Within r2SCAN+rVV10, TlBO3 (P6322) is found to have a ΔH_f of -1.71 eV/atom.
Within r2SCAN+rVV10, orthorhombic ordered Ga0.8Al0.2As (#36) is found to have a mean atomic volume of 22.5 Å^3/atom.